Computed values

- bare GaN(10-10) surface, surface Ga atom (bonded to 3 N, and to Co of the adsorbate; 0.1 Å above the adsorbate-free surface's top heavy atom) beside intact adsorbed CoCp(CO)2, areal coverage of 1.01 per square nanometer: r2SCAN+rVV10 smallest bond length d(Ga–N) 1.94 Å, max. Ga-N bond distance 2.00 Å, surface–adsorbate Ga–Co bond length 2.44 Å